Calculated properties

With LDA, we obtain for a neutral Ru vacancy (VRu) (site 2 of 3) in TiRu3P2 (No. 26) (24-atom cell) a density of electronic states g(E) within roughly 0.4 eV on either side of the Fermi level of 0.625 states/eV per atom.

With BEEF-vdW, we obtain for V5Pt4Pd (No. 123) a density of electronic states g(E) within roughly 0.4 eV on either side of the Fermi level of 0.971 states/eV per atom.

Calculations on Ba2Mg6In (No. 12) with SOGGA yield a density of electronic states g(E) within roughly 0.4 eV on either side of the Fermi level of 0.647 states/eV per atom.

Calculations on Cu substituting for Pd in BaPd2Al3 (P6/mmm) (1 in 12) with SCAN+rVV10 yield a density of electronic states g(E) within roughly 0.4 eV on either side of the Fermi level of 0.580 states/eV per atom.

Calculations on a neutral Si vacancy (Vac_Si) (next to 8 Mo, 1 Nb and 1 V) in NbVMo8Si6 (No. 5) (32-atom cell) with r²SCAN+SOC yield a density of electronic states g(E) within roughly 0.4 eV on either side of the Fermi level of 0.622 states/eV per atom.

With r²SCAN, we obtain for a Ga-on-Zn substitution (GaZn) in BaLaAu2Zn2 (No. 164) (25% Ga) a density of electronic states g(E) within roughly 0.4 eV on either side of the Fermi level of 0.700 states/eV per atom.

With HSEsol, we obtain for TaRuRh2 (No. 63) a density of electronic states g(E) within roughly 0.4 eV on either side of the Fermi level of 0.500 states/eV per atom and an enthalpy of mixing ΔH_mix from the P63/mmc end members TaRh3 and TaRu3 of -34.08 meV/atom.

Calculations on an Au-on-Mo substitution (AuMo) in MoAl5 (No. 182) (1 in 8) with r²SCAN+SOC yield a density of electronic states g(E) within roughly 0.4 eV on either side of the Fermi level of 0.224 states/eV per atom.

With r²SCAN, we obtain for Mg4YAg (Pmma) a density of electronic states g(E) within roughly 0.4 eV on either side of the Fermi level of 0.460 states/eV per atom.

With r²SCAN, we obtain for T′-La2CuO4 (No. 139) a density of electronic states g(E) within roughly 0.4 eV on either side of the Fermi level of 0.135 states/eV per atom.

Calculations on Pt4NaNi11 (No. 40) (far pair) with r²SCAN yield a density of electronic states g(E) within roughly 0.4 eV on either side of the Fermi level of 1.031 states/eV per atom, a spin polarization around the Fermi energy of -70.03 %, a total spin magnetic moment of the cell of 20.91 μB, a max. atomic spin moment m_s of 0.989 μB and a defect–defect interaction energy (negative if attractive) of 0.041 eV.

With r²SCAN+SOC, we obtain for alpha-Ta2C a density of electronic states g(E) within roughly 0.4 eV on either side of the Fermi level of 0.219 states/eV per atom.

With rev-vdW-DF2, we obtain for neutral antisite Au on the In sublattice (AuIn) in ordered AuIn0.5Al1.5 (No. 115) (24-atom cell) a density of electronic states g(E) within roughly 0.4 eV on either side of the Fermi level of 0.318 states/eV per atom.

Calculations on neutral antisite Al on the Fe sublattice (AlFe) in FeAl5 (No. 140) (24-atom cell) with GGA-PBEsol yield a density of electronic states g(E) within roughly 0.4 eV on either side of the Fermi level of 0.435 states/eV per atom.

Calculations on a Cd-on-Al substitution (CdAl) in LaYAl2 (No. 123) (1 in 16) with r²SCAN yield a density of electronic states g(E) within roughly 0.4 eV on either side of the Fermi level of 0.481 states/eV per atom.

Calculations on a neutral Ag vacancy (VAg) (site 3 of 5) in Ag12Zn3Ga (No. 123) (32-atom cell) with r²SCAN yield a density of electronic states g(E) within roughly 0.4 eV on either side of the Fermi level of 0.269 states/eV per atom.

Calculations on ScTi2Co3 (No. 123) with LDA yield a density of electronic states g(E) within roughly 0.4 eV on either side of the Fermi level of 1.104 states/eV per atom and a max. atomic spin moment m_s of 0.004 μB.

Calculations on a Pb-on-Al substitution (PbAl) (site 2 of 3) in Ti4TaAl5 (No. 123) (1 in 20) with r²SCAN yield a density of electronic states g(E) within roughly 0.4 eV on either side of the Fermi level of 0.719 states/eV per atom.

Calculations on Lu substituting for Sr in SrCu2O3 (Cmmm) (1 in 6) with r²SCAN+D3(BJ) yield a density of electronic states g(E) within roughly 0.4 eV on either side of the Fermi level of 0.311 states/eV per atom.

Calculations on a Ge-on-Ga substitution (GeGa) (site 2 of 2) in Sc5Ga3 (No. 12) (1 in 12) with vdW-DF-C09 yield a density of electronic states g(E) within roughly 0.4 eV on either side of the Fermi level of 0.932 states/eV per atom.

Calculations on Ga substituting for Zn in Zr4ZnInC2 (P-6m2) (1 in 4) with GGA-PBEsol yield a density of electronic states g(E) within roughly 0.4 eV on either side of the Fermi level of 0.536 states/eV per atom.

With SCAN, we obtain for ScNi5 (P6/mmm) a density of electronic states g(E) within roughly 0.4 eV on either side of the Fermi level of 0.857 states/eV per atom, a spin polarization around the Fermi energy of -45.58 % and a max. atomic spin moment m_s of 0.487 μB.

Calculations on a Si-on-C substitution (SiC) (next to 4 Hf, 1 Nb and 1 Ta) in Hf2TaNbC4 (No. 139) (1 in 16) with HSE yield a density of electronic states g(E) within roughly 0.4 eV on either side of the Fermi level of 0.236 states/eV per atom.

With LDA, we obtain for PuSi2 (P6/mmm) (remark: not the ground state) a density of electronic states g(E) within roughly 0.4 eV on either side of the Fermi level of 1.978 states/eV per atom, a spin polarization around the Fermi energy of 67.41 % and a max. atomic spin moment m_s of 4.670 μB.